reduced-density amorphous InGaZnO4 (ρ = 5.53 g cm⁻³), O atom (bonded to 1 In, 1 Ga and 1 Zn; 3.24 Å from the defect) at an O vacancy (charge 0; the missing O was bonded to 2 In and 2 Zn; nearest metals In at 1.6 Å, In at 1.9 Å, Zn at 2.4 Å, Zn at 3.1 Å and Ga at 3.6 Å) | HSE06 on r2SCAN geometries (remark: such values missed their lab check; a learned potential made the glass; the sign means little, as η is near 1) | ¹⁷O quadrupole coupling C_Q (eQV_zz/h): -4.07 MHz